Calculated properties

TiFe2Ga4 in #139 by r²SCAN → largest atomic moment 2.93 μB, magnetisation 0.64 T, size of the spin polarisation at Fermi level 7 %, lead of parallel spins over the best other order 6.7 meV per magnetic atom
Fe2GeO5 in #141 by r2SCAN+U → largest atomic moment 4.02 μB, magnetisation 0.00 T, lead of parallel spins over the best other order -59 meV per magnetic atom